DFT results

OI-HfO<sub>2</sub>, at 600 kelvin; r²SCAN; frequency ω at which the normalized cumulative κ<sub>L</sub> reaches 50%: 71 1/cm; frequency ω at which the normalized cumulative κ<sub>L</sub> reaches 90%: 219 1/cm
UCdPb<sub>2</sub>O<sub>6</sub> (space group #14); r²SCAN+SOC; intrinsic S(900 K) along the σ<sub>max</sub> axis: 916 uV/K; 900 K undoped thermopower along the axis of second-highest σ: 933 uV/K; intrinsic S at T = 900 K along the principal axis with the smallest σ: 794 uV/K
CsCeCuS3 (space group Cmcm), holes; HSE06+SOC; Seebeck coefficient at 900 K and a carrier concentration of 1e+18 cm⁻³: 750 uV/K; Seebeck coefficient at 900 K and a carrier concentration of 1e+19 cm⁻³: 552 uV/K; Seebeck coefficient at 900 K and a carrier concentration of 1e+20 cm⁻³: 356 uV/K; Seebeck coefficient at 900 K and a carrier concentration of 1e+21 cm⁻³: 176 uV/K
SrSiO<sub>3</sub> (space group #33), at 300 kelvin; r²SCAN; percentage ratio of third-order to harmonic forces under classical thermal sampling: 14; four-phonon share of heat-carrying phonon scattering in per cent: 14; 100 × κ<sub>C</sub>/(κ<sub>P</sub> + κ<sub>C</sub>): 7